Simulation summary

With r2SCAN, we obtain for orthorhombic HfCoIr in #74 a free-carrier plasma energy without interband screening of 3.20 eV, a minimum Drude plasma frequency over polarization directions of 2.74 eV, a first (lowest) plasmon energy of 16.38 eV, a fraction of incident sunlight absorbed by an opaque specimen of 39 %, a visible light transmission (VLT) through a 10 nm film of 14 % and a hyperbolic bandwidth of 0.00 eV.
With r2SCAN+rVV10, we obtain for Ba3Sb2O in Cmcm a Ba 5p electron count per atom (filled states) of 5.9, an occupied Ba 5p band center relative to the valence band maximum of -13.57 eV, a Sb 5s electron count per atom (filled states) of 1.8, an occupied Sb 5s band center relative to the valence band maximum of -8.58 eV, a Sb 5p electron count per atom (filled states) of 4.4 and an occupied Sb 5p band center relative to the valence band maximum of -1.67 eV.
Calculations on tetragonal KInGe in #129 with r2SCAN yield an electronic density of states at the Fermi level N(E_F) of 0.19 per eV per atom.
With r2SCAN+U, we obtain for tetragonal Cr₄WF₁₂ in #139 a 300 K effective density of valence-band states N_V of 1.2e+20 per cm³ and a separation of the two highest valence bands in the VBM spin channel of 0.46 eV.
Calculations on monoclinic MoP₂O₇ in #14 with r2SCAN+U yield a computed VBM–CBM gap of 1.70 eV.
With r2SCAN, we obtain for tetragonal Ca₂PdCu₃Sb₄ in #115 a Drude plasma energy ħΩ_p of 3.98 eV, a square root of the mean-square Fermi velocity of 6.21 ×10⁵ m/s, a ρλ of 21.5 ×10⁻¹⁶ Ω m², a minimum plasma frequency of 3.42 eV, a highest plasma frequency ω_p in any direction of 4.24 eV and a ρλ product along the best axis of 19.5 ×10⁻¹⁶ Ω m².
With HSE06, we obtain for orthorhombic SrCaCdAsP in #36 a computed min. direct gap of 1.60 eV and a computed energy gap including spin-orbit interaction of 1.53 eV.
Calculations on orthorhombic La₂Mg₄NiPt in #38 with r2SCAN yield a lanthanum 5d density of states at the Fermi energy per eV per lanthanum atom of 1.00, a lanthanum 4f density of states at the Fermi energy per eV per lanthanum atom of 0.11, a nickel 3d density of states at the Fermi energy per eV per nickel atom of 0.36 and a platinum 5d density of states at the Fermi energy per eV per platinum atom of 0.13.
With r2SCAN, we obtain for Sc2HfCu3 in Cmmm a mean net atomic charge of Sc from Bader analysis of 1.50 e, a mean net atomic charge of Hf from Bader analysis of 1.36 e and a mean net atomic charge of Cu from Bader analysis of -1.46 e.
Calculations on orthorhombic lutetium monosilicide in #63 with r2SCAN yield an E_f of -0.85 eV/atom.
With r2SCAN+rVV10, we obtain for monoclinic PbCd₂Br₆ in #12 a c-axis hole mass m_h,c of 0.65 m_e, a b-axis hole mass m_h,b of 2.1 m_e and an effective mass of holes normal to the (100) plane of 28 m_e.
Calculations on monoclinic CaNi₃(P₂O₇)₂ in #14 with r2SCAN+U yield a density of states effective mass for electrons of 21 m_e, an effective DOS N_c (T = 300 K) of 2.4e+21 per cm³, a separation between the lowest conduction band and the next one of the same spin of 0.06 eV, a hole effective mass of 15 m_e, a m_dh* of 12 m_e and a 300 K effective density of valence-band states N_V of 1e+21 per cm³.
Calculations on trigonal cobalt(II) fluorosulfate in #147 with r2SCAN+U+rVV10 yield a main component V_zz of the EFG tensor at F of 24.6 ×10²¹ V/m² and an EFG asymmetry parameter η at the F site of 0.00.
Calculations on tetragonal Hf₂NbZn₃ in #123 with r2SCAN yield an E_f of -0.14 eV/atom.
Calculations on C5H4N4S in Ibam with HSE06 yield a computed min. direct gap of 3.12 eV and a computed energy gap including spin-orbit interaction of 3.10 eV.
With r2SCAN+rVV10, we obtain for triclinic RhRuTe₆ in #2 a reflectance at 450 nm of 56 %, a reflectance at 550 nm of 54 %, a reflectance at 633 nm of 52 % and a reflectance at 650 nm of 53 %.
Calculations on monoclinic Ni₂Co(PO₄)₂ in #4 with r2SCAN+U yield a maximum local spin magnetic moment μ_spin within a sphere of 2.60 Bohr magnetons, a mean spin splitting ⟨ΔE_s⟩ of the filled bands (topmost 1 eV) of 0.027 eV, a splitting between spin-up and spin-down bands averaged over the bottom 1 eV of empty states of 0.006 eV and an energy of the lowest competing magnetic order relative to the lowest altermagnetic order of 0.5 meV per magnetic atom.
With r2SCAN+rVV10, we obtain for monoclinic Y₂Bi₂O in #12 an incompressibility of 58 GPa.
Calculations on rhombohedral La₈GeBi₃Te₄ in #166 with r2SCAN+rVV10 yield a volume-normalised absorption cross-section of a small spherical particle in water over 400–700 nm of 11 μm²/μm³ and a volume-normalised absorption cross-section of a small spherical particle in water over 700–1350 nm of 7.3 μm²/μm³.
Calculations on BiFe2PaO8 in I-4m2 with r2SCAN+U yield a net spin moment of 0.00 μB/atom.
Calculations on monoclinic Ta₂Nb₄C₃S₃ in #15 with r2SCAN yield an electronic density of states at the Fermi level N(E_F) of 0.43 per eV per atom.
Calculations on trigonal K₃As₂Br₉ in #164 with r2SCAN+rVV10 yield an As–Br nearest-neighbor distance of 2.49 Å and a K–Br nearest-neighbor distance of 3.61 Å.
Calculations on ZrCu2 in I4/mmm with r2SCAN yield an interband ε_2 at 0.5 eV of 44, an interband ε_2 at 0.75 eV of 35, an interband ε_2 at 1 eV of 33, an interband ε_2 at 1.25 eV of 27, an interband ε_2 at 1.5 eV of 27 and an interband ε_2 at 2 eV of 26.
With r2SCAN, we obtain for orthorhombic SrMg₅Ag₂ in #71 an elastic tensor component C44 of 13.0 GPa, an elastic tensor component C55 of 27.6 GPa and an elastic tensor component C66 of 29.1 GPa.
With r2SCAN+rVV10 shifted to the HSE06 gap, we obtain for monoclinic C₆H₆N₄O in #14 a n(0) of 1.82, an ion-clamped dielectric constant of 3.31, a real part of the complex refractive index at 589 nm of 1.94, a Δn (long-wavelength limit) of 0.514, an optical birefringence at 589 nm of 0.664 and a constringence of 6.5.
Calculations on orthorhombic BaLaCuTe₂Se in #63 with r2SCAN+rVV10 shifted to the HSE06 gap yield a n(0) of 2.75, an ion-clamped dielectric constant of 7.55, a real part of the complex refractive index at 589 nm of 3.16, a Δn (long-wavelength limit) of 0.035, an optical birefringence at 589 nm of 0.128 and a photon energy hν at the 1 per micron onset of direct absorption of 2.06 eV.
Calculations on tetragonal Zr₅CrSb₂ in #140 with r2SCAN yield a Drude plasma energy ħΩ_p of 2.21 eV, a square root of the mean-square Fermi velocity of 2.31 ×10⁵ m/s, a ρλ of 25.8 ×10⁻¹⁶ Ω m², a minimum plasma frequency of 1.63 eV, a highest plasma frequency ω_p in any direction of 3.05 eV and a ρλ product along the best axis of 14.9 ×10⁻¹⁶ Ω m².
Calculations on Pu2BrCl8 in P-1 with HSE06 yield a computed VBM–CBM gap of 1.57 eV.
With r2SCAN, we obtain for RhAs4 in P21/c a CIELAB lightness of 72, an a* of 0.00, a b* coordinate in CIELAB colour space of -3 and a chroma C* of 3.
Calculations on C3H7FeN2O2S in P-1 with r2SCAN+rVV10 yield an elastic tensor component C11 of 17.0 GPa, an elastic tensor component C12 of 10.3 GPa, an elastic tensor component C13 of 6.4 GPa, an elastic tensor component C22 of 17.2 GPa, an elastic tensor component C23 of 8.3 GPa and an elastic tensor component C33 of 18.0 GPa.
Calculations on tetragonal Ra₂Fe₂OSe₂F₂ in #139 with r2SCAN yield a hole effective mass in the ab plane of 4.7 m_e.
With r2SCAN, we obtain for Ca2Au3 in P4/mbm a hyperbolic bandwidth of 0.00 eV and a mean interband ε″ (800–2500 nm) of 27.